DFT results

Crystal	Space group	System	Method	Remark	Result
ZnO	-	diffusion of interstitial silicon, path: the lowest for long-range travel within one plane, charge +4	r2SCAN	a rival form or path lies close; not checked against measurements	migration volume (positive if pressure raises the barrier) 11.8 Å³; slope of the migration barrier with tensile biaxial strain in the (001) plane -43 meV/%; slope of the migration barrier with tensile strain under uniaxial stress along [100] (minimum over orientations) -58 meV/%; slope of the migration barrier with tensile strain under uniaxial stress along [100] (maximum over orientations) 14 meV/%
Ru	P63/mmc	jump of one solute Pd atom into a neighboring Ru vacancy, 2.7 Å hop along (1, 1, 0) in fractional coordinates	RPBE	not checked against measurements	energy barrier 1.71 eV
InF2⁺ + OH dissociation channel of isolated InF2(OH)⁺	-	-	ωB97M-V//ωB97X-D3(BJ)	not checked against measurements	dissociation energy at 0 K 1.24 eV
the reaction MoO2(HCl)N* → MoO2N* + HCl* on Mo/N-terminated β-Mo2N(001)	-	-	rev-vdW-DF2	this method puts whole depositions too far uphill	reaction energy (each species adsorbed separately) -0.15 eV
elementary step cyclo[CH(SiH2)CHCHCHCH]_ads → cyclo[CH(SiH)CHCHCHCH]_ads + H_ads at the Si-terminated TaSi2(10-12) surface	-	-	harmonic transition-state theory on r²SCAN+rVV10//rev-vdW-DF2	the same calculation in rev-vdW-DF2 missed its lab check on barriers	log10 of the forward rate constant in s⁻¹ (200 °C) 5.6; log10 of the forward rate constant in s⁻¹ (300 °C) 6.9; log10 of the forward rate constant in s⁻¹ (400 °C) 7.9; log10 of the backward rate constant in s⁻¹ (300 °C, per site at unit coverages) 7.2
V_O + 2 H near the a-HfO2/a-InGaZnO4 interface	-	in the amorphous HfO2, 5.7 Å away from interface 1	TASK	one site in one model; one charge is only metastable; the same calculation in HSE06 missed its lab check	transition level above valence band of amorphous InGaZnO4 (+2/0) 3.00 eV
a 3-atom Ru cluster on monolayer MoSe2	-	unreacted with the surface	r²SCAN+rVV10	this method missed its lab check	energy of the heaped or upright form less the flat-lying form -0.24 eV
PSG with a cation fraction P/(P + Si) of 1/9 (model Si32P4O74)	-	reaction Si-O + NH3 → Si-NH2 + H-O of one molecule with one Si-O bond, one typical bond, r = 1.62 Å, θ(Si–O–Si) = 131°, nearest neighbors of attacked Si: 4 O, of leaving O: 2 Si	r²SCAN on r²SCAN+rVV10 geometries	the same calculation in r2SCAN+rVV10 missed its lab check on reaction energies; the glass is a bond-switching model	reaction energy (from the free gas and the empty glass, negative if favourable) 1.19 eV
RhSi	P213	off-center O on Si's site	r2SCAN	-	relaxation volume (216-site supercell) 5.2 Å³; distance from the defect atom to the nearest Si atom 1.66 Å; displacement of the O defect atom from the center of its site 1.42 Å; Bader charge of the O defect atom -1.34 e
amorphous In-Ga-Zn oxide (In:Ga:Zn = 3:1:2)	-	O atom (bonded to 2 In, 1 Ga and 2 Zn; to 1 In, 1 Ga and 2 Zn without the defect; 3.29 Å from the defect) at interstitial H (charge -1; as H on metal; nearest metals In at 1.7 Å, Ga at 1.9 Å, Zn at 2.9 Å, Ga at 3.0 Å and Ga at 3.2 Å)	r2SCAN	such values missed their lab check; a learned potential made the glass; usually not the lowest form at this charge; the sign means little, as η is near 1	quadrupole coupling C_Q of ¹⁷O -1.68 MHz; field-gradient asymmetry η 0.99
CF2C(O)CHC(CF3)O(ads) → CF3CCHC(CF2)O(ads) + O(ads) on Al-terminated θ-phase CuAl2(001)	-	-	harmonic transition-state theory on r²SCAN+rVV10//rev-vdW-DF2	the same calculation in rev-vdW-DF2 missed its lab check on barriers; further bonds break past the saddle	log10 of the forward rate constant in s⁻¹ (200 °C) 10.1; log10 of the forward rate constant in s⁻¹ (300 °C) 10.6; log10 of the forward rate constant in s⁻¹ (400 °C) 11.0; log10 of the backward rate constant in s⁻¹ (300 °C, per site at unit coverages) -3.6
beta-Ga2O3	C2/m	technetium at the gallium position, lowest-energy structure taken separately for each charge	r2SCAN	not checked against measurements	transition level above valence band (+2/+1) 0.30 eV; pressure coefficient of the transition level's height above the valence band (+2/+1) 3 meV/GPa; pressure coefficient of the transition level's depth below the conduction band (+2/+1) 42 meV/GPa